Simulation summary

GGA-PBEsol gives lutetium-doped wurtzite AlN (33.3% of cation sites) ((0001) film at -1% biaxial strain, one quasi-random Al32Lu16N48 cell) (remark: not checked against measurements) a √(C33^D/ρ) of 6.50 km s⁻¹.

r2SCAN+rVV10 predicts that a C atom (in C10H9Ru; bonded to H and 2 C, and to 2 Ru of the surface) of reacted RuCp2 (split into C10H9Ru (on Al and Ru) and H (on Ru)) on clean RuAl(110) slab (coverage 1.00 per nm²) (remark: other products may be lower) has a bonded C–H distance of 1.21 Å, a d_min(C–C) of 1.47 Å, a longest C–C bond length of 1.50 Å, a minimum C–Ru bond distance to the substrate of 2.12 Å, a distance from C to the farthest surface Ru atom bonded to it of 2.34 Å and a z − z(top heavy atom of the adsorbate-free surface) of 1.8 Å.

unimolecular rate theory on ωB97M-V//PBE0-D3(BJ) predicts that gaseous WO2Br (10 Pa in 100 Pa of N2) (remark: this method missed its lab check on main-group rates; spin-contaminated) has a log10 of an upper bound on the summed rates of all one-step unimolecular decomposition channels in s⁻¹ at 100 °C of -41.7, a log10 of an upper bound on the summed rates of all one-step unimolecular decomposition channels in s⁻¹ at 200 °C of -30.2, a log10 of an upper bound on the summed rates of all one-step unimolecular decomposition channels in s⁻¹ at 300 °C of -22.9 and a log10 of an upper bound on the summed rates of all one-step unimolecular decomposition channels in s⁻¹ at 400 °C of -17.7.

HSE06 (relaxed in HSE06) predicts that the F dopant at the O site of amorphous In-Ga-O with cation ratio In:Ga = 1:5 (at an O site originally bonded to Ga at 1.85 Å, Ga at 1.85 Å, Ga at 1.89 Å) (remark: a learned potential made the glass; not checked against measurements; one site in one model) has an incorporation energy of ½F2 into the O vacancy (initial charge 0, final charge +1, Fermi energy at the CBM, negative if exothermic) of -4.01 eV and an incorporation energy of ½F2 into the O vacancy (initial charge +2, final charge +1, Fermi energy at the CBM, negative if exothermic) of -4.78 eV.

transition-state theory on RPBE//r2SCAN+rVV10 gives the reaction O-GaMe2* + H → O-GaMe(CH2)* + H2 (hydrogen abstraction by a radical; following O-H* + GaMe3 → O-GaMe2* + CH4; the grafted Ga is bonded to one O and one OH of the surface) on (101) surface of α-cristobalite SiO2 with 4.9 Q³ silanols per nm² (1.63 nm² cell) (remark: not checked against measurements) a lg(r/s⁻¹) per vacant site for reaction from the gas phase at 100 °C and 1 Torr of 2.5, a lg(r/s⁻¹) per vacant site for reaction from the gas phase at 200 °C and 1 Torr of 3.0, a lg(r/s⁻¹) per vacant site for reaction from the gas phase at 300 °C and 1 Torr of 3.4 and a lg(r/s⁻¹) per vacant site for reaction from the gas phase at 400 °C and 1 Torr of 3.7.

detailed balance with unit sticking on r2SCAN+rVV10//rev-vdW-DF2 predicts that AlF adsorbed on Mo(111) (remark: the same calculation in rev-vdW-DF2 missed its lab check on binding energies) has a log10 k_des (s⁻¹) at 200 °C of -22.8, a log10 k_des (s⁻¹) at 300 °C of -16.0 and a log10 k_des (s⁻¹) at 400 °C of -11.3.

transition-state theory on optB88-vdW//r2SCAN+rVV10 predicts that the reaction Hf(MeCp)2Me(OMe) → C14H19HfO* + H* (by C-H scission; Hf(MeCp)2Me(OMe) = methoxo(methyl)bis(methylcyclopentadienyl)hafnium) at a full inhibitor layer of acetic acid (bound by AcOH → C2H3O2* + ½ H2; 7.6 per nm²), less one molecule per cell, on bare Ru(0001) slab (1.57 nm² cell, gas at 10 Pa) (remark: not checked against measurements; a product has no bond to the surface, and might desorb; with estimated vibrations) has a log10 kr (reverse reaction, kr in s⁻¹) at 250 °C of 5.0.

a mean-field microkinetic model on RPBE//rev-vdW-DF2 (worse than guessing on published processes) gives thermal ALD of Rh on Rh(111) using Rh(acac)(CO)2 and (CH3)2NNH2 (doses: 10 Pa for 2 s then 100 Pa for 10 s, with 5 s purges, acac: acetylacetonate) (remark: this model missed its lab check; the model has no sink for the precursor's carbon, so any that stays limits growth; no sign that the precursor is stable) an upper temperature limit of the ALD window (scanned from 50 to 400 °C) of 400 °C.

HSE06 (relaxed in HSE06) gives O_i in a-In-Ga-Zn-O (In:Ga:Zn = 1:3:6) (at a site where it rests at charge 0 as a peroxide ion, with O bonded to Ga at 1.92 Å, Zn at 2.13 Å, Zn at 2.19 Å, and O bonded to Zn at 2.08 Å, Ga at 2.08 Å) (remark: a learned potential made the glass; not checked against measurements, and a related check on crystals missed; one site in one model; a lower form of another sort isn't counted) a (0/1−) defect level below the bottom of the conduction band of 0.85 eV and a (0/1−) defect level above the top of the valence band of 1.77 eV.

r2SCAN with semicore states predicts that an O atom (bonded to 1 In and 3 Ga at 1.89 to 2.18 Å) in amorphous In-Ga oxide (In:Ga = 1:1) (defect-free, quenched sample 3) (remark: such values missed their lab check; a learned potential made the glass; the sign means little, as η is near 1) has a ¹⁷O quadrupole coupling constant (C_Q) of -2.76 MHz.

PBE0-D3(BJ) gives the gas-phase reaction AlMe2(iBu) → AlHMe2 + Me2C=CH2 an absolute wavenumber of the transition state's imaginary normal mode of 611 cm-1, an interatomic distance between carbon and hydrogen in the transition state, for the bond that breaks of 1.746 Å, an interatomic distance between aluminum and carbon in the transition state, for the bond that breaks of 2.119 Å and an internuclear distance of the partially formed Al-H bond in the activated complex of 1.668 Å.

rev-vdW-DF2 gives CH3NC(CH3)NCH2 on the Al/Co-terminated (110) surface of CoAl (remark: this method missed its lab check on binding energies) a ΔG of adsorption at 200 °C and a pressure of 10 Pa, harmonic adsorbate model of -1.42 eV, a ΔG of adsorption at 300 °C and a pressure of 10 Pa, harmonic adsorbate model of -1.09 eV and a ΔG of adsorption at 400 °C and a pressure of 10 Pa, harmonic adsorbate model of -0.76 eV.

LAK with a full core hole on r2SCAN geometries predicts that an O atom (of a hydroxyl; neighbours Zn at 1.96 Å (which has 4 O), Zn at 2.01 Å (4 O), In at 2.36 Å (5 O); H at 0.980 Å; 0.98 Å from the defect) at interstitial H (charge +1; as a hydroxyl; nearest metals Zn at 2.3 Å, Zn at 2.4 Å, Zn at 2.5 Å, Zn at 2.6 Å and In at 2.7 Å) in amorphous 1:1:4 indium-gallium-zinc oxide (remark: such values missed their lab check; a learned potential made the glass) has a ΔE_onset (O K-edge XAS, relative to the same atom without the defect) of 2.50 eV and a ΔE_centroid (O K-edge XAS, relative to the same atom without the defect) of 0.90 eV.

PBE0-D3(BJ)//ωB97X-D3(BJ) predicts that dissociative ionization of gaseous GaCl3(AsH3) into GaCl2(AsH3) + Cl⁺ + 2 e⁻ by electron impact (remark: not checked against measurements) has a thermodynamic threshold energy at 0 K of 17.22 eV.

CCSD(T)//ωB97X-D3(BJ) gives the gas-phase dissociative ionization e⁻ + B(OiPr)2 → B(OiPr) + OiPr⁺ (rearranged) + 2 e⁻ (remark: not checked against measurements) a thermodynamic threshold energy at 0 K of 9.32 eV.

r2SCAN+rVV10 with PBEsol's Born charges and ε∞ predicts that PbTiO3 crystallized in a perovskite lattice ((001) film at -2% biaxial strain, space group P4mm, pseudocubic axes a ≤ b, single domain at 0 K and fixed strain) (remark: this method missed its lab check; the cell is polar, so this may be a frozen ferroelectric's response; r2SCAN+rVV10 missed a lab check of how strain shifts anatase's soft mode) has an out-of-plane polarization change ΔP⊥ under a field of 1 MV/cm applied in the softer sense of 2.29 μC cm⁻² and an energy-storage density W at 1 MV/cm normal to the film in the softer sense of 1.18 J/cm³.

r²SCAN gives an O atom (bonded to 3 Ga; 2.40 Å from the defect) (the lower in coupling of 2 such) at an O vacancy holding two H (charge 0; as two H on metals; the missing O was bonded to 4 Ga; nearest metals Ga at 1.8 Å, Ga at 2.1 Å, Ga at 2.2 Å, Ga at 2.3 Å and Ga at 3.2 Å) in amorphous Ga2O3 (remark: such values missed their lab check; a learned potential made the glass) a ¹⁷O quadrupole coupling constant (C_Q) of -4.69 MHz and an electric-field-gradient (EFG) asymmetry η of 0.87.

r²SCAN gives As substituting for Al at the I2 intrinsic stacking fault on (0001) in AlN in P63mc, hexagonal (charge 0) (remark: not checked against measurements; a lower structure may be missing) an E_seg at the site nearest the fault plane, negative for binding of -0.439 eV and a Δγ per 1% of sites (dilute random solution estimate) of -3.3 mJ/m².

PBEsol (partly with r2SCAN force constants) + T-matrix and Boltzmann transport predicts that Mo on Si's site in 4H-SiC in P63mc (4H polytype, quasi-cubic (k) Si site, neutral, 2 unpaired electrons, 1e20 defects/cm³, 300 K, relaxation-time approximation) (remark: the same calculation in r2SCAN missed its lab check; leaves out scattering by the defect's spin or reorientation; from a small supercell, whose images affect the defect strongly) has a phonon frequency at 50% thermal conductivity accumulation of 2.6 THz and a phonon mean free path at 50% cumulative thermal conductivity of 510 nm.

r2SCAN+rVV10 predicts that CF2 on the TiN(111) surface passivated by 1 ML of oxygen in the next nitrogen lattice sites, a third of it O-H groups and the rest bare O (coverage 1.08 per nm², intact) (remark: not checked against measurements; an idealized termination; at best metastable, as a reacted form is lower in r2SCAN+rVV10) has an E_ads (negative for stable adsorption) of -0.83 eV.

HSE predicts that free-standing hexagonal BN monolayer with one N atom replaced by SH (remark: such sites, shapes and spins missed their lab check) has a total spin moment, charge state +1 of 1 μB, a total spin moment, charge state 0 of 0.0 μB and a total spin moment, charge state -1 of 1 μB.

ωB97M-V//r2SCAN+rVV10 predicts that the reaction MoOF5* + H2 → MoHF5(OH)* on amorphous Al2O3 with 7.2 OH per nm², carrying the product of MoF6 → MoF5* + F* (with one of the surface's O pulled off it and onto the Mo in the product's settled form, so that the unit has no bond to the surface) (1.11 nm² cell) (remark: not checked against measurements; one patch of a glass that a learned potential made; the precursor's own reaction is doubtful; the slab has a lower form) has an activation barrier from the adsorbed state of 2.54 eV, a transition-state energy referenced to the reactants at infinite separation of 2.41 eV and a reaction energy with the products still adsorbed, referenced to the separated reactants of 1.12 eV.

ωB97M(2)//PBE0-D3(BJ) gives the gas-phase reaction AlH2(NiPr2) → AlH + HNiPr2 (remark: not checked against measurements; the program warned about an electronic state) a ΔH^‡(298 K), single step of 277.0 kJ/mol.

HSE predicts that interstitial Cr inside the layer in free-standing monolayer 2H-MoSe2 (remark: the same atoms are lower as another defect; such values missed their lab check) has a (0/1−) defect level above the top of the valence band of 1.68 eV, a (0/1−) defect level below the bottom of the conduction band of 0.30 eV and an ε(0/-1) − E_vac of -4.04 eV.